formula & symmetry & method & result \\
\hline
In5Ga2BN8 & P3m1 & MACE-MPA-0 (machine-learned potential) & lowest optical-branch frequency at the BZ center (negative for an imaginary mode) -248.4 1/cm \\
tetragonal SnTiO3 & - & DFT (PBEsol) & lowest optical-branch frequency at the BZ center (negative for an imaginary mode) 72.08 1/cm; average high-frequency dielectric constant 7.096; directionally averaged long-wavelength refractive index 2.664; birefringence n∥ − n⊥ relative to the optic axis -0.023 \\
Rh-Zn compound Rh7Zn & No. 225 & PET-OMat-S (machine-learned potential) & lowest optical-branch frequency at the BZ center (negative for an imaginary mode) 111.6 1/cm \\
strontium lutetium niobium oxide Sr2LuNbO6 & No. 12 & MACE-MPA-0 (machine-learned potential) & lowest optical-branch frequency at the BZ center (negative for an imaginary mode) 66.33 1/cm \\
C5H4N2O3S2 & No. 2 & rVV10 & lowest optical-branch frequency at the BZ center (negative for an imaginary mode) 62.15 1/cm \\
Si3As4 & No. 215 & DFT (r2SCAN) & lowest optical-branch frequency at the BZ center (negative for an imaginary mode) 103.2 1/cm \\
Pb3O2Br2 & No. 12 & DFT (PBEsol) & lowest optical-branch frequency at the BZ center (negative for an imaginary mode) -53.84 1/cm; average high-frequency dielectric constant 6.657; directionally averaged long-wavelength refractive index 2.580 \\
Ta-Mo-Al-Ni compound Ta2Mo8AlNi & No. 2 & PET-OMat-S (machine-learned potential) & lowest optical-branch frequency at the BZ center (negative for an imaginary mode) 93.91 1/cm \\
calcium gold phosphide CaAuP & No. 187 & PET-OMat-S (machine-learned potential) & lowest optical-branch frequency at the BZ center (negative for an imaginary mode) 45.29 1/cm \\
Co-Ag compound CoAg2 & No. 139 & DFT (PBEsol) & lowest optical-branch frequency at the BZ center (negative for an imaginary mode) 99.67 1/cm \\
Au5Cd & P-62m & SevenNet-l3i5 (machine-learned potential) & lowest optical-branch frequency at the BZ center (negative for an imaginary mode) 31.31 1/cm \\
C28H26Sn2 & No. 2 & SevenNet-0+D3(BJ) (machine-learned potential) & lowest optical-branch frequency at the BZ center (negative for an imaginary mode) 18.51 1/cm \\